1. Si2BP (I-42d), (101) surface, ending in Si over P and, on the other side, ending in P over Si: r²SCAN average surface energy 1.78 J m-2, average of the principal surface stresses (mean of both faces, tension positive) 2.7 N/m